DFT results

InGaZnO₄ with an amorphous structure, Ga atom (neighbours O at 1.84, 1.84 and 1.87 Å; nearest metal Zn at 2.85 Å; 1.67 Å from the defect) with the most spin in its sphere at an O vacancy (charge +1; the missing O was bonded to 1 In, 1 Ga and 1 Zn; nearest metals Ga at 1.7 Å, Zn at 2.1 Å, In at 2.2 Å, Zn at 2.8 Å and Zn at 3.0 Å) by LAK on r²SCAN geometries (remark: not checked against measurements; a learned potential made the glass; the isotropic part lacks core polarization; this form is never the stable one in HSE06) => isotropic ⁶⁹Ga hyperfine coupling 1684 MHz, principal ⁶⁹Ga hyperfine value (smallest in size) 1612 MHz, principal ⁶⁹Ga hyperfine value (middle in size) 1613 MHz, principal ⁶⁹Ga hyperfine value (largest in size) 1827 MHz